## Al (No. 225), magnesium atoms randomly occupying aluminum lattice sites, 12.0 per 100 lattice sites
PBEsol results
density of states at the Fermi level: 0.39 states/(eV atom)

## Al3 V1 (No. 139), site-exchange disorder, D022 structure, long-range order parameter 0.75, where 1 is ordered and 0 random, begun with parallel moments
r²SCAN on PBEsol geometries results
remark: this functional tends to overestimate metals' moments
density of states at the Fermi level: 0.40 states/(eV atom)
energy per atom relative to the perfect crystal: 0.124 eV/atom

## Co2 Si1 (No. 62), random distribution of silicon vacancies, 3.1 per 100 lattice sites, or 9% of the Si sites, begun with parallel moments
PBEsol results
remark: any ferromagnetism of this host is weak, and may not be real
density of states at the Fermi level: 0.99 states/(eV atom)

## Co1 Si1 (No. 198), freestanding 0.62 nm (110) film, 12 atomic layers, both faces Si-terminated and cut 0.58 Å above the next Co/Si layer, with 3.7 N atoms/nm² adsorbed in an ordered layer on the top face
PBEsol on rescaled r²SCAN geometries results
remark: functionals differ widely on its moments
DOS at EF per conductor atom: 0.754 states/(eV atom)